DFT results

AsSbSe2Te, sheet
functional: PBE+D3(BJ)
electron affinity: 4.80 eV

ordered In₀.₈Al₀.₂As₀.₂Sb₀.₈ (R-3m, rhombohedral)
functional: PET-OMAD-S (machine-learned potential)
bulk modulus: 55 GPa

ordered GeSe₀.₇₅S₀.₂₅ (Pc, monoclinic)
functional: rev-vdW-DF2
electron effective mass: 0.24 electron masses

ReMoTe₄ (Cm, monoclinic)
functional: DFT-LDA
density of states within about 0.2 eV of the Fermi level: 0.443 states/eV per atom

NiYTm₂ (Pnma, orthorhombic)
functional: DFT (PBE)
lattice constant a: 6.795 Å
lattice constant b: 9.454 Å
lattice constant c: 6.254 Å

gallium(III) phosphate (Pnma, orthorhombic)
functional: r2SCAN meta-GGA
formation energy: -2.33 eV per atom
measured: GaPO4 (trigonal, P3121): formation enthalpy = -1413 kJ/mol

ordered Mg₀.₇₅Zn₀.₂₅O (Pm-3m, cubic), under +1.5% shear between [001] and [110]
functional: DFT (PBEsol)
mean distance to the nearest neighbour: 2.114 Å
shortest distance from Mg to its first shell of neighbours: 2.114 Å
longest distance from Mg to its first shell of neighbours: 2.114 Å

RbVCl3 (P63/mmc)
functional: DFT-LDA
magnetic moment: 0.52 μB per atom